Computed values

| Compound | Symmetry | Case | Functional | Remark | Result |
|---|---|---|---|---|---|
| CoRhAl | F$\bar{4}$3m | at the lattice parameters of CoCuAl | r²SCAN | - | mean nearest-neighbour (NN) spacing 2.372 Å; mean Rh-site bond distance (CN = 8) 2.372 Å |
| Cr$_2$GeN | P6$_3$/mmc | at the lattice parameters of Ti$_2$GeN | r²SCAN | - | mean nearest-neighbour (NN) spacing 2.245 Å; mean Cr-site bond distance (CN = 3) 2.090 Å |
| PbSiP$_2$ | P3m1 | at the lattice parameters of PbSiAs$_2$ | GGA-PBEsol | - | mean nearest-neighbour (NN) spacing 2.438 Å; average first-shell bond length around the P site 2.468 Å |
| Rb2WBr6 | Fm-3m | on the lattice of Rb2UBr6 | GGA-PBEsol | - | mean nearest-neighbour (NN) spacing 2.816 Å; mean W-site bond distance (CN = 6) 2.523 Å |
| Sn$_8$Se$_5$STe$_2$ | F222 | at the lattice parameters of Pb$_8$Se$_5$STe$_2$ | r²SCAN | - | mean nearest-neighbour (NN) spacing 2.961 Å; mean Sn-site bond distance (CN = 6) 3.130 Å |
| PbZrO3 | Pbam | +3% biaxial strain in the (001) plane, other dimensions held | HSE | - | mean nearest-neighbour (NN) spacing 2.143 Å; shortest Zr–neighbor distance in the first coordination shell 2.013 Å; d$_{max}$ from Zr to its first coordination shell 2.427 Å |
| CeSi$_2$ | I4$_1$/amd | at the lattice parameters of PuSi$_2$ | GGA-PBEsol | - | mean nearest-neighbour (NN) spacing 2.537 Å; mean Ce-site bond distance (CN = 12) 3.030 Å |
| CH$_4$N$_2$Se | Pmc2$_1$ | at the lattice parameters of CH$_4$N$_2$S | HSE06+D3 | - | mean nearest-neighbour (NN) spacing 1.159 Å; average first-shell bond length around the Se site 1.864 Å |
| K$_2$LiAg$_3$V$_2$O$_8$ | P$\bar{4}$ | +2% biaxial strain parallel to (001), zero out-of-plane strain | r²SCAN | - | mean nearest-neighbour (NN) spacing 2.007 Å; shortest Ag–neighbor distance in the first coordination shell 2.298 Å; d$_{max}$ from Ag to its first coordination shell 2.374 Å |
| Hf$_3$Sn | Pm$\bar{3}$n | at the lattice parameters of Nb$_3$Sn | r²SCAN | - | mean nearest-neighbour (NN) spacing 2.729 Å; mean Hf-site bond distance (CN = 14) 3.081 Å |
| ilmenite-type ZnGeO3 | R-3 | +3% shear strain between [1-100] and [0001] | HSE | - | mean nearest-neighbour (NN) spacing 1.892 Å; shortest Zn–neighbor distance in the first coordination shell 1.992 Å; d$_{max}$ from Zn to its first coordination shell 2.015 Å |
| NaGaSb | C2/m | at the lattice parameters of NaGaAs | GGA-PBEsol | - | mean nearest-neighbour (NN) spacing 2.626 Å; mean Sb-site bond distance (CN = 7) 2.807 Å |
| ZrPdCuIn | F$\bar{4}$3m | at the lattice parameters of TiPdCuIn | r²SCAN | - | mean nearest-neighbour (NN) spacing 2.735 Å; mean Zr-site bond distance (CN = 8) 2.735 Å |
| Mn$_4$FePd$_3$ | Pmmm | at the lattice parameters of Mn$_4$FeNi$_3$ | GGA-PBEsol | - | mean nearest-neighbour (NN) spacing 2.421 Å; average first-shell bond length around the Pd site 2.561 Å |
| Cr2B | I4/mcm | +2% biaxial strain in the (001) plane, other dimensions held | r²SCAN | - | mean nearest-neighbour (NN) spacing 2.182 Å; shortest B–neighbor distance in the first coordination shell 2.122 Å; d$_{max}$ from B to its first coordination shell 2.212 Å |
| Co2PdFe4 | I4mm | +1.6% biaxial strain in the (110) plane, other dimensions held | r²SCAN | - | mean nearest-neighbour (NN) spacing 2.480 Å; shortest Fe–neighbor distance in the first coordination shell 2.425 Å; d$_{max}$ from Fe to its first coordination shell 2.969 Å |
| Cr$_3$Al$_4$ | I4/mmm | -2.4% biaxial strain parallel to (001), zero out-of-plane strain | GGA-PBEsol | - | mean nearest-neighbour (NN) spacing 2.477 Å; shortest Cr–neighbor distance in the first coordination shell 2.388 Å; d$_{max}$ from Cr to its first coordination shell 2.644 Å |
| Sn2MnSe3S3 | Cm | +1.5% biaxial strain in the (001) plane, other dimensions held | r²SCAN+rVV10 | - | mean nearest-neighbour (NN) spacing 2.530 Å; shortest Se–neighbor distance in the first coordination shell 2.524 Å; d$_{max}$ from Se to its first coordination shell 2.682 Å |
| NbS$_2$ | R$\bar{3}$m | +2.4% biaxial strain parallel to (0001), zero out-of-plane strain | r²SCAN+D3(BJ) | - | mean nearest-neighbour (NN) spacing 2.489 Å; shortest S–neighbor distance in the first coordination shell 2.489 Å; d$_{max}$ from S to its first coordination shell 2.489 Å |
| La$_2$CoNiCu$_2$Si$_4$ | P4mm | +3% biaxial strain parallel to (110), zero out-of-plane strain | r²SCAN | - | mean nearest-neighbour (NN) spacing 2.567 Å; shortest Cu–neighbor distance in the first coordination shell 2.495 Å; d$_{max}$ from Cu to its first coordination shell 2.529 Å |
| V$_3$WFe$_2$ | P4/mmm | at the lattice parameters of Ta$_3$WFe$_2$ | GGA-PBEsol | doubtful | mean nearest-neighbour (NN) spacing 2.679 Å; mean V-site bond distance (CN = 14) 2.863 Å |
| CuBiO$_2$ | P2$_1$/m | - | r²SCAN | - | mean nearest-neighbour (NN) spacing 1.913 Å; a 6.076 Å; lattice parameter b 3.577 Å; lattice parameter c 6.682 Å; conventional unit cell angle β 117.0 ° |
| Ba$_2$CdSe$_2$F$_2$ | P$\bar{4}$m2 | under +2.4% shear between [100] and [001] | HSE | - | mean nearest-neighbour (NN) spacing 2.653 Å; shortest Ba–neighbor distance in the first coordination shell 2.624 Å; d$_{max}$ from Ba to its first coordination shell 2.654 Å |
| Pb$_4$SO$_3$ | P$\bar{4}$3m | at the lattice parameters of Ba$_4$SO$_3$ | r²SCAN | - | mean nearest-neighbour (NN) spacing 2.638 Å; mean Pb-site bond distance (CN = 4) 2.682 Å |